r²SCAN predicts that an O vacancy near the interface of the (001) face of monoclinic ZrO2 on amorphous SiO2 (1.8 Å from interface 2 on the m-ZrO2 side, 3-fold Zr-coordinated site) (remark: one site in one model; one charge is only metastable; the same calculation in HSE06 missed its lab check) has a transition level above valence band of monoclinic ZrO2 (0/-1) of 4.36 eV.